According to LDA on r²SCAN+rVV10 geometries, a substrate-free HfO₂ film with a thickness of 5 cation layers, cut parallel to the (101) plane of the polar Pca21 crystal (polar axis c, bare) (remark: not checked against measurements; it may have no barrier to the lower form; only metastable) has an E_vac(P+ face) − E_vac(P− face) of -1.48 eV.

According to r²SCAN+rVV10//rev-vdW-DF2, Rh(MeCp)(chd) adsorbed on Rh(211) precovered with 7.3 CO per nm² (1.78 nm² cell, chd: 1,3-cyclohexadiene) (remark: the same calculation in rev-vdW-DF2 missed its lab check on clean surfaces; the slab's lower magnetic state isn't used) has a ΔE_ads (negative for stable adsorption) of -2.91 eV.

According to r²SCAN+rVV10, the reaction AlMe3 → AlMe2* + Me* (dissociative adsorption) on bare Cu2O(111) (1.24 nm² cell) (remark: this method missed its lab check on barriers; the reference surface relaxed to a lower form; the saddle covers only part of the step) has an energy barrier relative to the adsorbed reactants of 0.29 eV, a ΔE‡ relative to separated reactants of -2.15 eV and a reverse activation energy of 0.89 eV.

According to r²SCAN+rVV10, a 4-atom Co cluster on β-Si₃N₄(101̄0) with 4.5 NH₂ and 4.5 NH per nm² (lowest heaped or upright form) (remark: an atom lies within the surface) has a minimum Co-Co interatomic distance in the cluster of 2.21 Å, a nearest-neighbor distance to a surface N atom of 1.99 Å, an overall charge state of the cluster from Bader charge analysis of -0.01 e, a sum of the Hirshfeld spin moments of the cluster atoms of 8.0 Bohr magnetons and an energy to detach the cluster from the support with its shape held frozen (positive if bound) of 3.47 eV.